Simulation summary

## CH<sub>3</sub>N<sub>3</sub>O<sub>2</sub>Se (P-1, No. 2), at a pressure of 4 GPa
r²SCAN+D3(BJ) results
lowest optical phonon frequency at Γ (imaginary shown as negative): 55.33 cm^-1

## NiPd3 (Cmmm)
r2SCAN results
lowest optical phonon frequency at Γ (imaginary shown as negative): 68.68 cm^-1

## In2B2As3P (Fmm2)
PET-OMat-S (machine-learned potential) results
lowest optical phonon frequency at Γ (imaginary shown as negative): 78.14 cm^-1

## CaTaNO2 (P4/mmm)
SevenNet-l3i5 (machine-learned potential) results
lowest optical phonon frequency at Γ (imaginary shown as negative): -222.6 cm^-1

## Pb<sub>4</sub>Ga<sub>4</sub>GeS<sub>12</sub> (P-42<sub>1</sub>c, No. 114), +3.6% equibiaxial strain in (001), other strain components zero
PET-OMAD-S (machine-learned potential) results
lowest optical phonon frequency at Γ (imaginary shown as negative): 21.88 cm^-1

## BiSb<sub>2</sub>Te<sub>4</sub> (R-3m, No. 166)
rVV10 results
lowest optical phonon frequency at Γ (imaginary shown as negative): 37.90 cm^-1

## La<sub>2</sub>Cu<sub>2</sub>S<sub>5</sub> (P4<sub>2</sub>/m, No. 84)
PBEsol results
lowest optical phonon frequency at Γ (imaginary shown as negative): 61.83 cm^-1

## CaCu2Al (R-3m)
MACE-MPA-0 (machine-learned potential) results
lowest optical phonon frequency at Γ (imaginary shown as negative): 106.6 cm^-1

## MgSc<sub>2</sub>Rh (P4/mmm, No. 123)
HSE06 results
lowest optical phonon frequency at Γ (imaginary shown as negative): 130.8 cm^-1

## Hf<sub>2</sub>Ti<sub>7</sub>C<sub>6</sub> (P1, No. 1)
PET-OMAD-S (machine-learned potential) results
lowest optical phonon frequency at Γ (imaginary shown as negative): 131.1 cm^-1

## CdTiN2 (P3m1)
PBEsol results
lowest optical phonon frequency at Γ (imaginary shown as negative): 41.77 cm^-1

## CrNi<sub>3</sub> (Pmmm, No. 47)
PBEsol results
lowest optical phonon frequency at Γ (imaginary shown as negative): 152.1 cm^-1

## Ag<sub>8</sub>Zr (I4/mmm, No. 139)
HSE06 results
lowest optical phonon frequency at Γ (imaginary shown as negative): 70.73 cm^-1

## BaBi2Sc2O7 (R32)
MACE-MPA-0 (machine-learned potential) results
lowest optical phonon frequency at Γ (imaginary shown as negative): -57.38 cm^-1

## Ti<sub>3</sub>V<sub>3</sub>C<sub>4</sub> (P3m1, No. 156)
PET-OMat-S (machine-learned potential) results
lowest optical phonon frequency at Γ (imaginary shown as negative): -59.99 cm^-1

## SrCaS<sub>4</sub> (P4/nbm, No. 125)
PET-OMAD-S (machine-learned potential) results
lowest optical phonon frequency at Γ (imaginary shown as negative): 68.24 cm^-1

## C<sub>24</sub>H<sub>10</sub>F<sub>24</sub>N<sub>10</sub>Co<sub>2</sub> (P-1, No. 2)
r²SCAN+rVV10 results
lowest optical phonon frequency at Γ (imaginary shown as negative): 30.47 cm^-1

## CuLi2IrH6 (P-3m1)
SevenNet-0 (machine-learned potential) results
lowest optical phonon frequency at Γ (imaginary shown as negative): -48.73 cm^-1

## HfTaAl (P6<sub>3</sub>/mmc, No. 194)
PET-OMAD-S (machine-learned potential) results
lowest optical phonon frequency at Γ (imaginary shown as negative): 53.46 cm^-1

## MnCo<sub>2</sub>Ga<sub>3</sub> (P4/mmm, No. 123)
MACE-MPA-0 (machine-learned potential) results
lowest optical phonon frequency at Γ (imaginary shown as negative): 102.1 cm^-1

## Ni<sub>3</sub>Pd<sub>2</sub>Al (C2/m, No. 12)
EAM (force field) results
lowest optical phonon frequency at Γ (imaginary shown as negative): 90.09 cm^-1

## TaCo4Al5 (P4/mmm)
PBEsol results
lowest optical phonon frequency at Γ (imaginary shown as negative): 83.64 cm^-1

## NbCo<sub>2</sub>Ge (Fm-3m, No. 225)
MACE-MPA-0 (machine-learned potential) results
lowest optical phonon frequency at Γ (imaginary shown as negative): 101.2 cm^-1

## SbIn<sub>3</sub>S<sub>4</sub>Te<sub>2</sub> (Cm, No. 8)
PET-MAD-S 1.6 (machine-learned potential) results
lowest optical phonon frequency at Γ (imaginary shown as negative): 23.88 cm^-1

## Mg<sub>3</sub>Cd<sub>2</sub>S<sub>2</sub>Te<sub>3</sub> (Cm, No. 8)
PET-OMAD-S+D3(BJ) (machine-learned potential) results
lowest optical phonon frequency at Γ (imaginary shown as negative): 30.09 cm^-1

## LiNiO<sub>6</sub>I (P312, No. 149)
PBEsol results
lowest optical phonon frequency at Γ (imaginary shown as negative): 179.5 cm^-1

## Zr3C (P6322)
SevenNet-0 (machine-learned potential) results
lowest optical phonon frequency at Γ (imaginary shown as negative): 78.29 cm^-1

## Mg<sub>2</sub>FeCu<sub>3</sub> (R-3m, No. 166)
PET-OMat-S (machine-learned potential) results
remark: not the ground state
lowest optical phonon frequency at Γ (imaginary shown as negative): 108.1 cm^-1

## CuNbO<sub>3</sub> (R-3, No. 148)
PET-OMat-S (machine-learned potential) results
lowest optical phonon frequency at Γ (imaginary shown as negative): 49.58 cm^-1

## Ga<sub>3</sub>AlAsBi<sub>3</sub> (Pmm2, No. 25)
PBEsol results
lowest optical phonon frequency at Γ (imaginary shown as negative): 29.15 cm^-1

## Cd4MgS5 (I-4m2)
PET-MAD-S 1.6+D3(BJ) (machine-learned potential) results
lowest optical phonon frequency at Γ (imaginary shown as negative): 40.76 cm^-1

## ScNi2Ga (Cmcm)
MACE-MPA-0 (machine-learned potential) results
lowest optical phonon frequency at Γ (imaginary shown as negative): 80.22 cm^-1